Simulation summary

With HISS + transition-state theory with r2SCAN prefactors, we obtain for H_i in a-In-Ga-Zn-O (In:Ga:Zn = 1:1:2) (162-atom model no. 8) (remark: a learned potential made the glass; the activation energy is too high, to judge by measurements) an activation energy Ea for diffusion of the defect with charge +1 between 100 and 400 °C of 1.13 eV and a log₁₀(D₀ / cm² s⁻¹) for charge state +1, 100–400 °C of -1.9.
With HISS + transition-state theory with r2SCAN prefactors, we obtain for oxygen vacancy in amorphous Ga–Zn–O (Ga:Zn = 5:1) (174-atom model no. 4) (remark: a learned potential made the glass; not checked against measurements) an activation energy Ea for diffusion of the defect with charge +2 between 100 and 400 °C of 1.42 eV and a log₁₀(D₀ / cm² s⁻¹) for charge state +2, 100–400 °C of -1.0.